Within r2SCAN+rVV10, AuGaTe<sub>2</sub> in I-42d is found to have a volume of 29.7 Å³/atom.